{"compound": "Mo₂P₃", "space_group": "C2/m, monoclinic", "method": "hybrid DFT (HSE06)", "heat of formation [eV/atom]": -0.56}
{"compound": "Zn2TiO4", "space_group": "P4322", "system": "Ag substituting for Zn (6-fold site), 1 in 8", "method": "hybrid DFT (HSE06)", "substitutional energy [eV]": 4.01}
{"compound": "Ti3Sb", "space_group": "Pm-3m", "system": "(311) surface, 12.4 Å film", "method": "SG4", "WF [eV]": 3.66}
{"compound": "Ir₂Pt₁₉Rh₁₅", "space_group": "Cm, monoclinic", "system": "middle pair", "method": "DFT (PBEsol)", "density of states within about 0.4 eV of the Fermi energy [states/eV per atom]": 1.513, "defect–defect interaction energy (negative if attractive) [eV]": -0.001}
{"compound": "AgAuS2", "space_group": "C2/m", "system": "(010) surface, 5.4 Å film", "method": "hybrid DFT (HSE06)", "density of states within about 0.2 eV of the Fermi energy [states/eV per atom]": 0.569}
{"compound": "AlAs₄GaIn₂", "space_group": "P4̄m2, tetragonal", "system": "Sb_As (next to 2 Ga and 2 In), site fraction 1/16", "method": "HISS+SOC", "computed widest band gap in the vicinity of the Fermi level [eV]": 1.241, "computed energy gap between occupied and unoccupied states [eV]": 1.241}
{"compound": "Mg₄S₅Se₃Zn₄", "space_group": "P3m1, trigonal", "system": "neutral V_Se (site 3 of 3), 48-site supercell, all Δμ = 0 relative to the elemental phases", "method": "hybrid DFT (HSE06)", "remark": "doubtful: it includes the strain energy of another functional's geometry", "defect formation enthalpy ΔHf [eV]": 3.82}
{"compound": "Mg₂Pt₉Sb", "space_group": "P4/mmm, tetragonal", "method": "DFT (r2SCAN)", "a-axis length [angstrom]": 3.953, "c-axis length [angstrom]": 11.98}